crystal; symmetry; theory; result; measured
SrAgSi3 (strontium silver silicide); I4mm, #107; PET-MAD-S 1.6 (machine-learned potential); "C44 46.58 GPa; VRH Poisson's ratio 0.312; polycrystalline longitudinal elastic wave velocity v_l 4.920 km s⁻¹; transverse sound velocity v_t of the polycrystalline aggregate 2.570 km s⁻¹; elastic Debye temperature θ_D 316.9 K"; -
indium monobismuthide (InBi); P4/nmm, #129; PET-OMat-S (machine-learned potential); "C44 16.81 GPa; VRH Poisson's ratio 0.369; polycrystalline longitudinal elastic wave velocity v_l 2.512 km s⁻¹; transverse sound velocity v_t of the polycrystalline aggregate 1.145 km s⁻¹; elastic Debye temperature θ_D 121.8 K"; Debye temperature 140 K (B10 tetragonal, calorimetric, low-temperature limit)
Mg3Pb5S7Se; R3m, #160; PET-MAD-S 1.6 (machine-learned potential); "C44 44.30 GPa; VRH Poisson's ratio 0.272; polycrystalline longitudinal elastic wave velocity v_l 4.101 km s⁻¹; transverse sound velocity v_t of the polycrystalline aggregate 2.296 km s⁻¹; elastic Debye temperature θ_D 265.5 K"; -
Ruddlesden-Popper distrontium titanate; I4/mmm, #139; MACE-MPA-0 (machine-learned potential); C44 64.73 GPa; -
intermetallic Fe7Ru; P-6m2, #187; PET-OMat-S (machine-learned potential); "C44 107.7 GPa; VRH Poisson's ratio 0.105; polycrystalline longitudinal elastic wave velocity v_l 5.381 km s⁻¹; transverse sound velocity v_t of the polycrystalline aggregate 3.575 km s⁻¹; elastic Debye temperature θ_D 526.8 K"; -
BaHfFe2Si2 (barium hafnium iron silicide); P4mm, #99; SevenNet-0 (machine-learned potential); C44 26.27 GPa; -
ordered Ga0.5In0.5N; R-3m, #166; PET-MAD-S 1.6 (machine-learned potential); "C44 104.1 GPa; VRH Poisson's ratio 0.309; polycrystalline longitudinal elastic wave velocity v_l 6.475 km s⁻¹; transverse sound velocity v_t of the polycrystalline aggregate 3.402 km s⁻¹; elastic Debye temperature θ_D 509.6 K"; -
beta-tin(IV) nitride; P6_3/m, #176; PET-OMat-S (machine-learned potential); C44 18.79 GPa; -